formula  space group  system  functional  remark  highest-frequency Γ mode without LO–TO splitting [cm⁻¹]
SnGeSSe  R3m, No. 160  -  vdW-DF-cx  doubtful: it relaxed to a cell whose proportions differ from the given one's by over 8%; without LO-TO splitting  204
Sb2S2Te  I4/mmm  at 8 GPa  PET-OMat-S (machine-learned potential)  without LO-TO splitting  308
cubic perovskite PbHfO₃  -  -  DFT-LDA  without LO-TO splitting  604
Mn₂RhPd  P4/mmm, No. 123  -  PET-OMat-S (machine-learned potential)  not the ground state; without LO-TO splitting  255
Sb₃Ga₃N₄As₂  P3m1, No. 156  -  PET-MAD-S 1.6 (machine-learned potential)  without LO-TO splitting  559
L10 NiFe  P4/mmm  -0.8% uniaxial strain along [001]  SevenNet-0 (machine-learned potential)  without LO-TO splitting  285
LaHg₂  P6/mmm, No. 191  (0001) biaxial strain, ε = -1%  r²SCAN  without LO-TO splitting  121
CsCl-type OsSi  -  -  GGA-PBEsol  without LO-TO splitting  249
BaIn₂SbP  P6₃mc, No. 186  -  GGA-PBE  without LO-TO splitting  222
Pb2HfSnO6  P4/mmm  -  GGA-PBEsol  without LO-TO splitting  758
PbSiO3  Pm-3m  -  GGA-PBE  without LO-TO splitting  523
W₈CoPdSi₂  P422, No. 89  -  SevenNet-0 (machine-learned potential)  without LO-TO splitting  472
ZnSnO2  P4mm  -  SevenNet-0+D3(BJ) (machine-learned potential)  doubtful: it relaxed to a cell whose proportions differ from the given one's by over 8%; without LO-TO splitting  472
In₂SeS  -  sheet, +2.4% in-plane biaxial strain  GGA-PBEsol  without LO-TO splitting  259
TaNb₃As₂P₂  Cm, No. 8  -  PET-OMat-S (machine-learned potential)  without LO-TO splitting  364
W₄Ni₃  Fmm2, No. 42  -  EAM (force field)  doubtful: it relaxed to a cell whose proportions differ from the given one's by over 8%; without LO-TO splitting  263